polar Pca2₁ Hf0.5Zr0.5O2 with cation-site fractions of 12.5% Y and 12.5% Ta, stress-free, one quasi-random Hf12Zr12Y4Ta4O64 cell, lowest unconstrained path found for polarization reversal in 32 formula units / GGA-PBEsol (remark: not checked against measurements) / switching barrier: 30.1 meV per formula unit
β-Ga2O3 [C2/m, #12], point defect As_O, on the O site with 3 Ga neighbours at a mean 1.87 Å, net spin 1 μB at charge +2 and 0 μB at charge +1, in a metastable form at charge +2 / HISS + one-dimensional multiphonon theory with HSE06 coupling (remark: one charge is never the lowest (negative U); from an extrapolated curve; other routes probably dominate; depends on where the coupling is taken; such values missed their lab check badly, and real capture can be far faster) / direct multiphonon capture cross-section at 300 K (electron capture at charge +2): 5.9e-24 cm²
clean W(110), reaction Mo(cht)(CO)3 → C10H7MoO3* + H* (by C-H scission; Mo(cht)(CO)3 = tricarbonyl(cycloheptatriene)molybdenum), 1.13 nm² cell / RPBE//r2SCAN+rVV10 (remark: r2SCAN+rVV10 missed its lab check on barriers; the adsorbed molecule has a nearly broken bond) / activation barrier (from the adsorbed state): 0.56 eV
CoSi(100) surface reaction SiClN(C(CH3)(NCH(CH3)2))(CH(CH3)2) → SiN(C(CH3)(NCH(CH3)2))(CH(CH3)2) + Cl (Co/Si termination, all species adsorbed) / optB88-vdW//rev-vdW-DF2 (remark: the same calculation in rev-vdW-DF2 missed its lab check) / activation barrier from the adsorbed reactant: 0.29 eV
loss of neutral O2CH from gas-phase Ag(O2CH)⁻ to give Ag⁻ / ωB97M-V//ωB97X-D3(BJ) (remark: not checked against measurements) / dissociation energy at 0 K: 3.42 eV
Ta [Im-3m, #229], freestanding 0.63-nm-diameter nanowire oriented along the [110] direction, 8 atoms per repeat, 300 K, current along the wire / r²SCAN (remark: not checked against measurements; magnetic here, unlike the bulk, perhaps spuriously; functionals differ widely on its moments; its moments gain little, and may vanish with more k-points; very sensitive to the Fermi level) / ballistic conductance: 2.13 G₀ / ballistic conductance per cross-sectional area: 0.533 ×10¹⁵ S/m² / ratio to the bulk's ballistic conductance per area: 0.313 / ratio to the bulk's conductivity (at the same constant relaxation time): 0.170 / share of the ballistic conductance in the majority spin channel: 46 %
clean Mo(110), reaction MoOCl4 → MoOCl3* + Cl* at a full inhibitor layer of 3-hexyne (bound by hexyne → C6H9* + ½ H2; 3.3 per nm²), less one molecule per cell,, 1.54 nm² cell, gas at 10 Pa / transition-state theory on optB88-vdW//r2SCAN+rVV10 (remark: not checked against measurements; an upper limit; with estimated vibrations) / log10 of the reaction probability per collision (400 °C): 0.0
non-crystalline In–Ga–Zn oxide with [In]:[Ga]:[Zn] = 3:1:1, O atom (bonded to 3 In and 1 Ga; 2.81 Å from the defect) at an O vacancy holding one H (charge +1; as H on metal; the missing O was bonded to 2 In and 2 Zn; nearest metals Zn at 1.8 Å, In at 2.2 Å, Zn at 2.6 Å, In at 3.1 Å and Ga at 3.1 Å) / r²SCAN (remark: not checked against measurements; a learned potential made the glass; without the cell's charged background, about 0.2 eV higher per unit of positive charge; with the core hole its sign may differ) / initial-state O 1s binding-energy shift (relative to its element's mean in the defect-free film): 0.71 eV / initial-state O 1s binding-energy shift (relative to the same atom without the defect): 0.02 eV
amorphous InGaZnO4 of low density (5.24 g/cm³), O atom (bonded to 2 In and 1 Ga at 1.84 to 2.14 Å), defect-free, quenched sample 1 / LAK on r2SCAN geometries (remark: such values missed their lab check; a learned potential made the glass; the sign means little, as η is near 1) / quadrupole coupling C_Q of ¹⁷O: 4.09 MHz
otherwise clean Si0.5Ge0.5(001)-(2×1) strained to the Si lattice constant (−2.0%), reaction SiH2Cl* → SiH2* + Cl* (decomposition of an adsorbed fragment; the group's Cl moves to a surface Si atom that is three or more bonds from its site, and its Si atom bonds to a surface Ge atom that is two bonds from its site) at the two atoms of one dimer (Si-SiH2Cl and Si-Cl), 2.36 nm² cell / r2SCAN+rVV10 (remark: one random arrangement of the alloy; the reference surface relaxed to a lower form) / zero-point correction to the activation barrier: -0.02 eV
Pca2₁ HfO2 with 3.12% Ca on cation sites, compensated by vacancies on 1.56% of O sites, (111) film at -3% biaxial strain, one quasi-random Hf31CaO63 cell, single domain, axis 1 the long one and 3 along the polarization as counted from fluorite / r²SCAN (remark: not checked against measurements) / elastic constant C44: 94 GPa / elastic constant C55: 92 GPa / elastic constant C66: 132 GPa
Y-doped wurtzite Al0.75Sc0.25N with Y on 8.33% of cation sites, (0001) film at +2% biaxial strain, one quasi-random Al32Sc12Y4N48 cell / GGA-PBEsol (remark: not checked against measurements) / static permittivity perpendicular to c (at fixed strain): 10.57 / static permittivity along c (at fixed strain): 16.17
a-SiO2 (4.1 OH/nm²), reaction [C5H9O2]* + HfCp(NMe2)3 → NMe2* + [C5H9O2]Hf(C5H5)(NMe2)2 (HfCp(NMe2)3 = (cyclopentadienyl)tris(dimethylamido)hafnium) at a full inhibitor layer of pivalic acid (bound by tBuCOOH + OH* → C5H9O2* + H2O; 2.8 per nm²), less one molecule per cell,, 1.45 nm² cell, gas at 10 Pa / transition-state theory on r2SCAN+rVV10 (remark: not checked against measurements; from a constrained structure, not a true saddle; one patch of a glass that a learned potential made; the slab has a lower form; with estimated vibrations) / log10 of the net rate per site in s⁻¹, ignoring competing reactions (150 °C): -15.3 / log10 of the net rate per site in s⁻¹, ignoring competing reactions (250 °C): -13.3 / log10 of the net rate per site in s⁻¹, ignoring competing reactions (350 °C): -11.9
transition state in the aqueous cleavage of the Ge-H bond of GeH(GeH3)2-H (a cluster model of germanium) by F⁻, 2 further explicit waters, etchant at 1 mol/L, direct path with no adduct; at this point: Ge-F forms, Ge-H breaks and H transfer / ωB97M-V/SMD//B3LYP-D4 / Ge-H Wiberg bond order (bond to the leaving group): 0.17 / intrinsic atomic orbital charge on the central Ge: 0.54 e / intrinsic atomic orbital charge on the leaving H: -0.24 e / Ge-F Wiberg bond order (forming bond): 0.47
gaseous Mo(CO)3(CNMe), name: tricarbonyl(methyl isocyanide)molybdenum / ωB97M-V//ωB97X-D3(BJ) / root-mean-square radius of the extra electron's orbital in the relaxed anion: 2.4 Å
Ca-Sn co-doped wurtzite GaN with 12.5% Ca and 12.5% Sn on the cation sites, stress-free, one quasi-random Ga36Ca6Sn6N48 cell / LDA (remark: not checked against measurements) / static permittivity perpendicular to c (at fixed strain): 11.11 / static permittivity along c (at fixed strain): 12.40
the gas-phase reaction Zn(OiPr)2 + H2S → Zn(OiPr)(SH) + iPrOH / ωB97M(2)//PBE0-D3(BJ) (remark: not checked against measurements) / reaction enthalpy at 298 K: -52.0 kJ/mol
CH3Cl(ads) → CH3(ads) + Cl(ads) on Al-terminated γ-TiAl(110) / rev-vdW-DF2 (remark: not checked against measurements) / reaction energy (each species adsorbed separately): -1.26 eV
NiSi2, open step edge parallel to [11-2] between (111) terraces, fluorite structure, unreconstructed, terrace ending in a whole Si-Ni-Si layer, one layer high, from the vicinal (132) surface with terraces 7.6 Å wide, third lowest-energy edge termination in PBEsol at midway chemical potentials, whose least coordinated atom is Ni with 4 neighbours, with 1 fewer Si atom per period than the crystal and its terraces would have, mean over the Si atoms with 9 neighbours within 2.80 Å / GGA-PBEsol / outward displacement from the bulk site (normal to the vicinal surface): 0.04 Å / mean change in its bond lengths from the bulk: -0.1 %
monoclinic HfO2 [P21/c], Ta on Hf's site, charge -1, spin 1, about C1 symmetry, nucleus: Hf with 7 O at 2.06 to 2.25 Å, 3.39 Å from the atom with the most spin / PBEsol on HSE06 geometries / net spin on the atom (in its Voronoi cell): 0.027 electrons
β polymorph of Ga2O3 (C2/m) with 6.3×10²⁰ antimony atoms per cm³ in place of 1.67% of its gallium atoms, periodic array of neutral dopants, site beside 6 O, at the undoped r2SCAN lattice, site symmetry m, no spin-orbit coupling / TASK on r2SCAN geometries (remark: not checked against measurements; another form is close in energy, and other methods may prefer it) / calculated gap between the doped cell's filled and empty bands (at the sampled k-points): 1.664 eV
an O vacancy in amorphous Ga-Zn oxide (Ga:Zn = 1:1), 162-atom sample no. 4 / HISS (remark: a learned potential made the glass; not checked against measurements; corrected for the glass's own relaxation) / long-range migration barrier from the deepest site (charge +2): 2.27 eV
interstitial H near the interface of amorphous HfO2 on amorphous InGa3Zn2O8, 3.3 Å into the amorphous InGa3Zn2O8 from interface 2, bonded to 1 O at charge +1, bonded to 1 O at charge -1 / HSE (remark: one site in one model; includes a wider rearrangement of the stack; the H stays a proton, with its electrons on the stack's own atoms; not converged with the cell's size; a charge may be bound only by the small cell; its depth differs with its charge; this method missed its lab check) / effective correlation energy U (charge 0): -1.33 eV
gaseous AsH(NEt2), name: (diethylamido)hydridoarsenic / ωB97M-V//ωB97X-D3(BJ) (remark: not checked against measurements) / adiabatic electron affinity: 0.94 eV
Cl/Si(100)-(2×1) at one Cl per dimer atom, reaction Cl* + GeH4 → H* + GeH3Cl, 1.18 nm² cell / r2SCAN+rVV10 / length of the new H-Si bond in the product: 1.49 Å
In-Zn-O in the amorphous phase (In:Zn at. ratio 1:1), H atom (neighbours In at 1.81 Å (which has 5 O), In at 2.22 Å (4 O), In at 2.36 Å (4 O); nearest O at 2.42 and 2.84 Å; H at 2.25 Å) at an O vacancy holding two H (charge 0; as two H on metals; the missing O was bonded to 4 In; nearest metals In at 2.1 Å, In at 2.2 Å, In at 2.2 Å, In at 2.3 Å and Zn at 3.5 Å) / HSE06 on r2SCAN geometries (remark: such values missed their lab check, which had only other elements; a learned potential made the glass) / quadrupole coupling C_Q of ²H: 0.057 MHz / field-gradient asymmetry η: 0.27
clean Ru(0001), S atom (in F3S; bonded to 3 F, and to 2 Ru of the surface) of reacted SF4 (split into F3S (on Ru) and F (on Ru)), coverage 0.99 per nm² / RPBE ΔSCF on r2SCAN+rVV10 geometries (remark: not checked against measurements; other products may be lower) / core-level S 2p3/2 binding-energy shift (relative to S bonded to 4 F in gaseous SF4, after adding the adsorbate-free surface's work function): -6.19 eV
F-containing a-Al2O3 after O → 2 F exchange at 3.6 O/nm² (rearranged structure), reaction O(surface) + 2 HF(g) → 2 F(surface) + H2O(g), 1.11 nm² cell / r2SCAN+rVV10 (remark: not checked against measurements; a rebuilt layer, which a real surface needn't reach; one patch of a glass that a learned potential made) / mean reaction energy (from zero up to this coverage): -1.61 eV / mean reaction energy (from 2.7 per nm² up to this coverage): -1.31 eV
surface step SiF* + H* → HF* + Si* over Si-terminated TaSi2(10-12) / rev-vdW-DF2 (remark: this method missed its lab check) / activation barrier from the separately adsorbed reactants: 2.12 eV
β-Si3N4(0001) with 6.0 NH2 and 6.0 NH per nm², F atom (in F5H5HfN3W; bonded to W) of the adsorbed product of the step Hf-N-H* + WF6 → Hf-N-WF5* + HF (earlier: HfCl4 binds at N-H and loses Cl as HCl, then NH3 replaces the grafted group's Cl with NH2, releasing HCl (three times)), coverage 0.67 per nm² / PBEsol ΔSCF on r2SCAN+rVV10 geometries (remark: not checked against measurements; the product may have lower forms) / core-level F 1s binding-energy shift (relative to F bonded to W in gaseous WF6): -5.68 eV
HCHO* → CH2* + O* on the Ni/Si-terminated NiSi(010) surface (lattice parameters b < a < c) / harmonic transition-state theory on rev-vdW-DF2 (remark: this method missed its lab check on barriers) / log10 of the forward rate constant in s⁻¹ (200 °C): -0.5 / log10 of the forward rate constant in s⁻¹ (300 °C): 1.9 / log10 of the forward rate constant in s⁻¹ (400 °C): 3.5 / log10 of the backward rate constant in s⁻¹ (300 °C, per site at unit coverages): -7.1 / log10 of the reaction probability per collision from the gas (300 °C): 0.0
NbAs [I41md, #109], unsupported (100) film with a thickness of 0.69 nm, made, 4 atomic layers, with 2.4 H atoms/nm² adsorbed in an ordered layer on the top face / PBEsol + non-self-consistent spin-orbit coupling on rescaled r2SCAN geometries (remark: a slightly lower magnetic state may exist) / density of states at the Fermi level (per atom of the conductor): 0.742 states/(eV atom)